hexagonal BN; HSE06+BSE; lowest direct exciton binding energy: 0.842 eV; first bright exciton energy EX: 5.198 eV; index of refraction n at a wavelength of 589 nm accounting for electron-hole attraction: 2.173; vs experiment: exciton binding energy 149 meV (hBN, single crystal, optical absorption and cathodoluminescence), refractive index 1.952 (3-coordinated, at 589 nm, mean over crystal directions)
Sr2IrPtN2 (space group Pmmm); DFT (r2SCAN); electron-phonon coupling constant λ: 0.105; electron mean free path at room temperature: 35.58 nm
Co2FePd5 (space group I4/mmm); DFT (LDA); net magnetic moment μ: 1.1 μ_B/atom
NaCuS (space group P6_3/mmc, #194); vdW-DF2; arithmetic mean of the Voigt and Reuss shear moduli: 17.97 GPa; isotropic Young's modulus in the Voigt–Reuss–Hill (VRH) scheme: 46.89 GPa; c11: 102.8 GPa; c12: 54.15 GPa; c13: 13.97 GPa; c33: 43.16 GPa